Simulation summary

rhombohedral barium metatitanate, Au interstitial, using elemental reference phases for the atomic chemical potentials | rev-vdW-DF2 with HSE06 band edges (remark: a lower state may be missing; not checked against measurements) | formation energy with Fermi level in mid gap: 5.76 eV | most stable charge with Fermi level in mid gap: 3 e
cubic scandium sesquioxide, substitutional Ca on the Sc site, 8a site, 6-fold coordinated by O, average neighbour distance 2.12 Å, with elemental reservoirs | r2SCAN with HSE06 band edges (remark: not checked against measurements) | formation energy with Fermi level in mid gap: 2.54 eV | most stable charge with Fermi level in mid gap: -1 e